| Compound | Space group | Method | Bulk modulus [GPa] |
|---|---|---|---|
| KLaBaF$_{6}$ (potassium lanthanum barium fluoride) | P3, no. 143 | HSE06 | 50 |